First-principles data

Compound, Symmetry, Case, Theory, Remark, Result
substitutional Br at a top-layer Si site of the Si-terminated TaSi2(10-12) surface, -, Br relaxes off the site, rev-vdW-DF2, -, vertical offset of Br above the highest atoms of the clean substrate 1.03 Å; Δr(Br) relative to the lattice site 1.72 Å; shortest Br–Ta distance 2.65 Å; partial charge on Br from Bader analysis -0.55 e; largest shift in a host atom's position 0.12 Å
"oxygen-deficient monoclinic HfO2 (P21/c) with Sr at a cation fraction of 6.25%, compensating vacancies at 3.12% of the oxygen positions and plane-by-plane dopant filling of contiguous cation planes normal to the polar cell's b axis", -, "stress-free, Hf30Sr2O62 cell", r2SCAN+rVV10, -, one third of the trace of the static dielectric tensor at fixed strain 17.1; smallest principal value of ε_r^S (static) 14.3; intermediate principal static κ at fixed strain 17.8; maximum principal value of the clamped static dielectric tensor (constant strain) 19.1
reaction TaCl5* + AlH3* → AlH3Cl* + TaCl4* on the Al-terminated Al3Ta(110) surface, -, -, harmonic transition-state theory on optB88-vdW//rev-vdW-DF2, the same calculation in rev-vdW-DF2 missed its lab check on barriers; the program warned about an electronic state, log10 of the reverse reaction rate per site in s⁻¹ at unit coverages and 300 °C 0.1
"amorphous Si2N2O substrate exposing 1.7 NH2, 3.4 OH and 3.4 NH sites per square nanometer", -, "reaction O-H* + Ru(tmm)(CO)3 → O-Ru(CO)3(tmm·H)* (Ru(tmm)(CO)3 = tricarbonyl(trimethylenemethane)ruthenium), 1.18 nm² cell", rev-vdW-DF2//r2SCAN+rVV10, r2SCAN+rVV10 missed its lab check on barriers; its edge-sharing tetrahedra may be unusually reactive; one patch of a glass that a learned potential made; the slab has a lower form, transition-state energy relative to the adsorbed state 1.04 eV; E_TS − E(separated reactants) 0.41 eV
(0001) face of beta-Si3N4 carrying 6.0 NH2 sites and 6.0 NH sites per nm², -, "band of the scissor of NH2 bonded to Si (one mode per cell) at the reacting site before the step N-HfCl3* + NH3 → N-HfCl2(NH2)* + HCl (earlier: HfCl4 binds at N-H and loses Cl as HCl), 1.5 nm² cell", rev-vdW-DF2, such values missed their lab check in r2SCAN+rVV10, band position (harmonic approximation) 1510 1/cm
polar orthorhombic HfO2 (space group 29) with a cation-site Ce fraction of 12.5%, -, "(111) film at -2% biaxial strain, one quasi-random Hf28Ce4O64 cell", r2SCAN+rVV10, not checked against measurements, "one third of the trace of the static dielectric tensor at fixed strain 22.7; out-of-plane static dielectric constant at fixed strain 24.1; ε_∞ (mean) 5.03; static dielectric constant along the long a axis at fixed strain 19.9; low-frequency dielectric constant along [010], clamped cell 23.7; low-frequency dielectric constant along [001], the polar axis, at constant strain 24.6"
"aqueous conversion of [YF3(OH)(H2O)2]⁻ (distorted octahedral, singlet) to [YF3(OH)(H2O)3]⁻ (capped trigonal prismatic, singlet)", -, balanced by liquid water, r2SCAN-D4/SMD//B3LYP-D4 with no outer waters, not checked against measurements, standard Gibbs free energy change at 25 °C 16.3 kJ mol⁻¹
"H-covered W(110) at a coverage of 3.5 H atoms/nm², starting from the clean surface", -, "reaction 1/2 H2(g) → H(surface), 0.85 nm² cell", rev-vdW-DF2//r2SCAN+rVV10, r2SCAN+rVV10 missed its lab check, "integral reaction energy at this coverage, averaged from zero coverage -0.74 eV; mean energy change of the reaction on going from 1.2 nm⁻² to this coverage -0.75 eV"
cubic diamond (C), -, "Mg interstitial defect, in the lowest form on its migration path", r2SCAN meta-GGA, this method missed its lab check, "relaxation volume in charge state +2 with the Fermi level at the valence band maximum 14.6 Å^3; trace of the relaxation volume tensor for q = +2, E_F at the CBM 16.3 Å^3"
"GaN (wurtzite), La content 16.7% of cation sites", -, "(0001) film at +2% biaxial strain, one quasi-random Ga40La8N48 cell", DFT-LDA, not checked against measurements, k_t² 4.3 %
GaAl7N8, Cm, "Fe on Al's site, an ordered alloy, on the 2a site with 4 N neighbours at a mean 1.90 Å", r2SCAN with HSE06 band edges, such peaks were too low in GaN; this method missed its lab check on levels, luminescence band maximum for radiative capture of a hole by the defect with charge -1 3.02 eV
dissociation of adsorbed CH3N into CH3* and N* on Al-terminated Al3Ti(110), -, -, harmonic transition-state theory on rev-vdW-DF2, this method missed its lab check on barriers, decadic logarithm of the forward rate coefficient in s⁻¹ at 200 °C -4.9; decadic logarithm of the forward rate coefficient in s⁻¹ at 300 °C -1.7; decadic logarithm of the forward rate coefficient in s⁻¹ at 400 °C 0.6; log10 of the reverse reaction rate per site in s⁻¹ at unit coverages and 300 °C -2.4
"H2SO4 + Si(OH)3(OSiH3) = Si(OH)3(OS(O)2(OH)) + SiH3(OH) (aqueous, forward reaction)", -, "undissociated molecules at 1 mol/L in pure water, no explicit solvent", PBE0-D3(BJ)/SMD//B3LYP-D4, checked against only a few measurements, reaction free energy at 25 °C 19.3 kJ mol⁻¹
amorphous SiO2 with a surface Si-CH3 density of 4.1 nm⁻², -, "etch step (*O)3Si(CH3) + HF(g) + HF(g) → (*O)3SiF + CH4(g) + HF(g) (HF replacing CH3, with a second HF as the proton's relay), at the Si that starts bonded to O at 1.62, O at 1.64, O at 1.67 and C at 1.85 Å, whose 1.85 Å bond breaks, 1.45 nm² cell", r2SCAN+rVV10, not checked against measurements; may include the release of crowding strain; one patch of a glass that a learned potential made; one site of one small amorphous model, overall reaction energy (isolated reactants to isolated products) -1.71 eV; adsorbed product complex energy with respect to the isolated reactants -2.14 eV; energy to remove the two co-adsorbed product molecules to the gas phase 0.44 eV
monoclinic HfO2, #14, "Sn substituting for Hf neighboring N substituting for O, charge +4, at a 3-fold site of O, C1 symmetry", r2SCAN meta-GGA, -, average distance between the defect N atom and 2 neighboring O atoms 1.364 Å; total spin magnetic moment 1 μ_B
"one aluminum atom on an unsupported, defect-free monolayer of 1H-MoS2", -, -, HSE06+rVV10 on r2SCAN+rVV10 geometries, not checked against measurements, through-sheet diffusion barrier from where the atom lands 3.06 eV
InGaZnO4, P2/m, "In on Ga's site, Ga and Zn ordered in rows, charge 0, atom: In with 5 O at 2.07 to 2.22 Å, part of the defect", PBEsol ΔSCF on r2SCAN geometries, "such values missed their lab check, which had only other elements", In 3d binding energy minus its site-averaged value in the defect-free lattice 0.15 eV
"P42/nmc ZrO2 containing 6.25 cation% Y, 6.25 cation% Ga and compensating vacancies on 3.12% of O sites", -, "stress-free, one quasi-random Zr28Y2Ga2O62 cell", r2SCAN+rVV10, -, volume/cation 33.44 Å^3
amorphous In-Zn oxide (In:Zn = 1:5), -, "Zn atom (bonded to 5 O; 3.96 Å from the defect) at interstitial H (charge +1; as a hydroxyl; nearest metals Zn at 2.5 Å, Zn at 2.5 Å, Zn at 2.5 Å, Zn at 2.6 Å and Zn at 2.7 Å)", r2SCAN meta-GGA, "not checked against measurements; a learned potential made the glass; without the cell's charged background, about 0.2 eV higher per unit of positive charge; with the core hole its sign may differ", "Zn 1s XPS binding energy shift (initial-state approximation) referenced to the mean of all Zn sites in the defect-free film 0.33 eV; initial-state contribution to the Zn 1s binding energy shift, referenced to the same atom with no defect present 0.17 eV"
silicon (111) surface with one Si–H bond per top-layer atom, -, "reaction Si-H* + AlMe3 → Si-AlMe2* + CH4 (ligand exchange on a hydrogen-ended surface), 1.15 nm² cell", HSE06-D3(BJ)//r2SCAN+rVV10, not checked against measurements, "reactant adsorption energy (negative if bound) -0.56 eV; overall reaction energy ΔE (isolated reactants → isolated products) -0.86 eV; reaction energy ΔE from non-interacting reactants to adsorbed products, desorption not included -1.05 eV; ΔE_des (gaseous product) 0.19 eV"
gaseous SnF2⁺, -, "doublet, cation of: tin difluoride", ωB97X-D3(BJ), -, harmonic vibrational frequency of mode 1 of 3 (ascending order) 141 1/cm; harmonic vibrational frequency of mode 2 of 3 (ascending order) 652 1/cm; harmonic vibrational frequency of mode 3 of 3 (ascending order) 678 1/cm
Ru, #194, "substrate-free layer, 1.49 nm thick, parallel to the (0001) plane, 7 atomic layers", r2SCAN meta-GGA, this method missed its lab check on elements' work functions, work function Φ 5.00 eV
H-terminated 4H-SiC(11-20) (apart from the reaction site), -, "gain peak (mostly the Si-H stretch of SiH bonded to three C; the lower in wavenumber of 2 such) in the infrared difference spectrum (after less before, reacting groups only, field normal to the surface, 20 cm-1 line width) of the step SiH4(g) → SiH3* + H* (at two bonded surface atoms (bare Si and bare C)), 1.1 nm² cell", r2SCAN+rVV10, not checked against measurements; the product may have lower forms, ΔI_IR gained per cell (equal-height single line) 5.1 km/mol
CH2CHCHCH2 adsorbed on the Mo (110) facet, -, -, rev-vdW-DF2, this method missed its lab check on binding energies, "ΔG of adsorption at 200 °C and a pressure of 10 Pa, harmonic adsorbate model -1.61 eV; ΔG of adsorption at 300 °C and a pressure of 10 Pa, harmonic adsorbate model -1.31 eV; ΔG of adsorption at 400 °C and a pressure of 10 Pa, harmonic adsorbate model -1.02 eV"